Computed values

With SCAN, we obtain for vanadium oxytrifluoride (space group #113) (remark: doubtful: it includes the strain energy of another functional's geometry) a total-energy difference E − E_Pnc2 of -94.98 meV per atom.
With DFT-PBE, we obtain for AlTaO4 (space group Pc) (remark: doubtful: it includes the strain energy of another functional's geometry) a total-energy difference E − E_Pnc2 of 14.77 meV per atom.